At the HISS level, Ga on Hf's site next to a vacancy of O in HfZrO4 (Pc) (on the O site with 2 Hf + 1 Zr neighbours at a mean 2.11 Å, net spin 0 μB at charge +1 and 1 μB at charge 0, in a metastable form at charge +1) (remark: one charge is never the lowest (negative U); such values missed their lab check) shows a vertical emission energy if radiative (electron capture at charge +1) of 0.44 eV and a vertical photoionization energy (electron release from charge 0) of 3.35 eV. At the r2SCAN level, C replacing O paired with Sn replacing Hf in monoclinic hafnium dioxide (on the O site with 3 Hf neighbours at a mean 2.08 Å, net spin 2 μB at charge 0 and 1 μB at charge -1, in a metastable form at charge -1) (remark: one charge is never the lowest (negative U); the spin is unsure; such energies were too low in their lab check) shows a vertical emission energy if radiative (electron capture at charge 0) of 1.18 eV and a vertical photoionization energy (electron release from charge -1) of 3.15 eV. At the HSE06 level, Nb on Zr's site in monoclinic ZrO2 (P21/c) (net spin 0 μB at charge +1 and 1 μB at charge 0) (remark: the host also self-traps holes; such energies were too low in their lab check) shows a vertical emission energy if radiative (hole capture at charge 0) of 2.92 eV and a vertical photoionization energy (hole release from charge +1) of 4.73 eV. At the HISS level, C replacing O in bixbyite indium sesquioxide (Ia-3) (net spin 1 μB at charge +3 and 0 μB at charge +2) (remark: it has rearranged away from the named sites; a lower state was found; one charge is never the lowest (negative U); such values missed their lab check) shows a vertical emission energy if radiative (electron capture at charge +3) of 0.35 eV and a vertical photoionization energy (electron release from charge +2) of 2.59 eV. At the DD-r2SCAN level, a vacancy of C next to a vacancy of C in C (Fd-3m) (net spin 1 μB at charge +1 and 2 μB at charge 0) (remark: the spin is unsure; such values missed their lab check) shows a vertical emission energy if radiative (electron capture at charge +1) of 4.60 eV, a vertical photoionization energy (electron release from charge 0) of 4.81 eV, a vertical emission energy if radiative (hole capture at charge 0) of 0.78 eV and a vertical photoionization energy (hole release from charge +1) of 0.99 eV. At the HISS level, N replacing C paired with O replacing C in 4H-carborundum (on the hexagonal site of C and the hexagonal site of C, net spin 1 μB at charge +2 and 0 μB at charge +1, in a metastable form at charge +1) (remark: the pair isn't bound at some charges; such values missed their lab check) shows a vertical emission energy if radiative (electron capture at charge +2) of 0.80 eV, a vertical photoionization energy (electron release from charge +1) of 2.69 eV, a vertical emission energy if radiative (hole capture at charge +1) of 0.99 eV and a vertical photoionization energy (hole release from charge +2) of 2.88 eV. At the r2SCAN level, N replacing O paired with Sn replacing In in InGaZnO4 (indium gallium zinc oxide) (P2/m) (with its cations ordered, on the In site with 6 O neighbours at a mean 2.19 Å and the O site with 3 In + 1 Zn neighbours at a mean 2.12 Å, net spin 2 μB at charge +2 and 1 μB at charge +1, in a metastable form at charge +1) (remark: one charge is never the lowest (negative U); the pair isn't bound at some charges; one charge would lose its carrier to a band; such energies were too low in their lab check) shows a vertical emission energy if radiative (electron capture at charge +2) of 1.50 eV and a vertical photoionization energy (hole release from charge +2) of 0.29 eV. According to HSE06, F on O's site next to S on O's site in α-quartz SiO2 (P3221) (net spin 1 μB at charge 0 and 0 μB at charge -1, in a metastable form at charge 0) (remark: it has rearranged away from the named sites; one charge is never the lowest (negative U); such energies were too low in their lab check) has a vertical emission energy if radiative (electron capture at charge 0) of 0.16 eV, a vertical photoionization energy (electron release from charge -1) of 5.28 eV, a vertical emission energy if radiative (hole capture at charge -1) of 2.54 eV and a vertical photoionization energy (hole release from charge 0) of 7.66 eV. According to r2SCAN, an In substitutional paired with an In substitutional in Si (elemental silicon) (net spin 0 μB at charge 0 and 1 μB at charge -1) (remark: such energies were too low in their lab check) has a vertical emission energy if radiative (electron capture at charge 0) of 0.06 eV, a vertical photoionization energy (electron release from charge -1) of 0.34 eV, a vertical emission energy if radiative (hole capture at charge -1) of 0.43 eV and a vertical photoionization energy (hole release from charge 0) of 0.72 eV. At the HISS level, C on O's site next to a vacancy of O in β-Ga2O3 (C2/m) (on the O site with 3 Ga neighbours at a mean 1.91 Å and the O site with 4 Ga neighbours at a mean 2.01 Å, net spin 1 μB at charge +1 and 0 μB at charge 0, in a metastable form at charge 0) (remark: one charge is never the lowest (negative U); the host also self-traps holes; such values missed their lab check) shows a vertical emission energy if radiative (hole capture at charge 0) of 3.22 eV. At the r2SCAN level, Y replacing Ti in anatase (titania) (net spin 1 μB at charge 0 and 0 μB at charge -1) (remark: the same atoms are lower as another defect; such energies were too low in their lab check) shows a vertical emission energy if radiative (electron capture at charge 0) of 0.97 eV.